Simulation summary

Crystal  Symmetry  Theory  Result  experiment
OsO3  Pmmm, orthorhombic  DFT-r2SCAN  E_form -1.06 eV atom⁻¹  -
WCoSi  Pnma, orthorhombic  DFT-r2SCAN  volume per atom 12.3 Å³/atom  -
Ca4MgSb4  Cmce, orthorhombic  r2SCAN+rVV10  E_form -1.02 eV atom⁻¹  -
Fe2O3  P3121, trigonal  DFT-PBE  theoretical VBM–CBM gap 0.87 eV  Fe2O3 (phase not stated): band gap = 2.2 eV (bulk)
BiMnO3  P21/c  r2SCAN+U  density 8.51 g/cc; formation energy with respect to competing phases 34 meV atom⁻¹  BiMnO3 (perovskite): density = 8.43 g/cm³ (from unit-cell volume)
Ba3Ag2C6S4  R32, rhombohedral  r2SCAN+rVV10  density 4.64 g/cc; E_coh 5.72 eV atom⁻¹  -
Sr2Lu6O11  Cmcm, orthorhombic  DFT-HSE06  theoretical VBM–CBM gap 3.03 eV  -
hexagonal CoO  -  DFT-HSE06  magnetic moment 0.00 μ_B/atom  -